Calculated properties

compound & space group & system & method & remark & ΔE$_{sub}$ [eV] \\
\hline
orthorhombic ordered AuBr$_{0.5}$I$_{0.5}$ & Cmme, #67 & Zn replacing Au (Zn$_{Au}$) (6-fold site), sublattice concentration 1/16 & r2SCAN+rVV10 & doubtful & 0.14 \\